Simulation summary

- Co₃Hf₂Si (space group P6₃/mmc), temperature: 1600: PET-MAD maximum minus minimum axial CTE (300–1600 K, uMLIP MD) 4.4 ppm/K